Simulation summary

Compound	Symmetry	System	Method	Remark	Result
monoclinic HfO2	P21/c	Ca on Hf's site next to S on O's site, charge +2, on the O site with 3 Hf at 2.04 to 2.14 Å	DFT (r2SCAN)	such values missed their lab check	initial-state O 1s core-level binding energy shift relative to the pristine crystal for an atom 1.4 Å from the defect center 2.51 eV; initial-state O 1s core-level binding energy shift relative to the pristine crystal for an atom 1.6 Å from the defect center 2.37 eV; initial-state O 1s core-level binding energy shift relative to the pristine crystal for an atom 2.8 Å from the defect center 0.05 eV; initial-state O 1s core-level binding energy shift relative to the pristine crystal for an atom 3.0 Å from the defect center 0.01 eV; initial-state O 1s core-level binding energy shift relative to the pristine crystal for an atom 3.1 Å from the defect center -0.01 eV; initial-state O 1s core-level binding-energy shift relative to the perfect crystal (single atom 3.2 Å from the defect center, lower value of the 2 inequivalent sites at that distance) -0.06 eV
HfZrO4 (hafnium zirconate)	Pc, #7	carbon-tungsten pair (C_O–W_Hf), polar orthorhombic phase, Hf and Zr in alternate (001) planes, charge -2, on the O site with 2 Hf at 2.13 to 2.25 Å and 2 Zr at 2.13 to 2.26 Å	DFT (r2SCAN)	such values missed their lab check	initial-state O 1s core-level binding-energy shift relative to the perfect crystal (single atom 2.2 Å from the defect center, lower value of the 2 inequivalent sites at that distance) -0.08 eV; initial-state ΔEB(O 1s) w.r.t. perfect crystal (one atom at r = 2.2 Å from defect center, higher-valued of 2 site types at this r) 0.04 eV; initial-state O 1s core-level binding energy shift relative to the pristine crystal for an atom 2.6 Å from the defect center -0.36 eV; initial-state O 1s core-level binding energy shift relative to the pristine crystal for an atom 2.7 Å from the defect center -0.13 eV; initial-state O 1s core-level binding energy shift relative to the pristine crystal for an atom 2.8 Å from the defect center -0.83 eV; initial-state O 1s core-level binding energy shift relative to the pristine crystal for an atom 3.0 Å from the defect center -0.04 eV